According to r²SCAN, a Ga atom (bonded to 5 O; to 4 O without the defect; 2.98 Å from the defect) at interstitial H (charge -1; as H on metal; nearest metals Ga at 1.6 Å, Zn at 1.8 Å, Ga at 3.0 Å, Ga at 3.1 Å and Ga at 3.2 Å) in a-Ga-Zn-O (cation ratio Ga:Zn = 2:1) (remark: not checked against measurements; a learned potential made the glass; usually not the lowest form at this charge; includes a lasting rearrangement of the glass; without the cell's charged background, about 0.2 eV higher per unit of positive charge; with the core hole its sign may differ) has an initial-state chemical shift of the Ga 1s binding energy from its mean in the defect-free film of -0.09 eV and an initial-state ΔBE(Ga 1s) vs. the same atom without the defect of 0.00 eV.
At the r2SCAN molecular dynamics level, one impact of a neutral 50 eV Ar atom on Mo(110) without adsorbates (polar angle of incidence 55°, impact parameters of 1.28 Å and 1.59 Å with respect to two first-layer Mo atoms, surface temperature 0 K, depth counted downward from the top host atom) (remark: one trajectory, not a mean) shows an instantaneous projectile kinetic energy (t = 0.8 fs) of 50.00 eV, an instantaneous projectile kinetic energy (t = 5 fs) of 50.01 eV, an instantaneous projectile kinetic energy (t = 9.2 fs) of 49.99 eV, an instantaneous projectile kinetic energy (t = 13.4 fs) of 49.88 eV, an instantaneous projectile kinetic energy (t = 17.6 fs) of 49.59 eV and an instantaneous projectile kinetic energy (t = 21.8 fs) of 49.11 eV.
At the HSE06 ΔSCF level, a C atom (bonded to 1 O at 1.47 Å and 3 Si at 1.93 to 1.98 Å; 2.5 Å from the defect's centre; 0.6 Å into the 4H-SiC from the interface at the C face (000-1) of 4H-SiC) at interstitial H (charge +1; 2.3 Å into the 4H-SiC from the interface at the C face (000-1) of 4H-SiC) in a stack of SiO2 (nitrided) on SiC (4H polytype, polar planes) (remark: atoms' shifts narrowly missed their lab check; one small model of the interface; not converged with the cell's size) shows a C 1s BE shift vs. the same atom without the defect of 0.66 eV.
At the r²SCAN level, an In atom (bonded to 5 O and 1 H; to 5 O without the defect; 1.93 Å from the defect) at interstitial H (charge -1; as H on metal; nearest metals Ga at 1.6 Å, In at 1.9 Å, Zn at 2.7 Å, Zn at 3.0 Å and Ga at 3.2 Å) in a-InGaZnO (In:Ga:Zn = 2:1:3) (remark: such values missed their lab check, which had only other elements; a learned potential made the glass; usually not the lowest form at this charge) shows a ¹¹⁵In nuclear quadrupole coupling constant (C_Q) of 262 MHz and a η (EFG) of 0.79.
According to rev-vdW-DF2, gaseous Os(C7H7O)(C5H5) (C7H7O has SMILES CC([O-])=C1C=CC=C1) (from the crystal with space group P21/c, Z = 4 per primitive cell, hypothetical packing taken from the Ru analogue) has a dipole moment μ of 3.74 D, a lowest normal-mode frequency (harmonic) of 32 cm⁻¹ and an average osmium–carbon bond length of 2.196 Å.
According to G0W0@ωB97X-D3(BJ)//ωB97X-D3(BJ), gaseous SiF2(NEt2) (name: (diethylamido)difluorosilicon) (remark: not checked against measurements) has a BE of occupied level 13 (levels counted from the highest, degeneracies grouped) of 15.4 eV, a BE of occupied level 14 (levels counted from the highest, degeneracies grouped) of 15.9 eV, a BE of occupied level 15 (levels counted from the highest, degeneracies grouped) of 16.2 eV, a BE of occupied level 16 (levels counted from the highest, degeneracies grouped) of 16.6 eV, a BE of occupied level 17 (levels counted from the highest, degeneracies grouped) of 17.0 eV and a BE of occupied level 18 (levels counted from the highest, degeneracies grouped) of 17.2 eV.
At the r2SCAN+rVV10 level, H adsorbed on clean Nb(110), coverage 4.3 nm⁻² (surface unit cell of 0.92 nm²) (remark: from a provisional projection) shows a mean H-Nb ICOHP for added H bonded to 3 Nb of -1.66 eV and a mean hydrogen–niobium bond order (ICOBI) for added hydrogen bound to 3 Nb of 0.25.
According to HSE06 on r2SCAN geometries, an O atom (bonded to 1 In, 1 Ga and 1 Zn at 1.88 to 2.16 Å) in amorphous In-Ga-Zn oxide (In:Ga:Zn = 1:1:4) (defect-free, quenched sample 6) (remark: such values missed their lab check; a learned potential made the glass) has an electric quadrupole coupling constant C_Q of the O-17 nucleus of 2.88 MHz.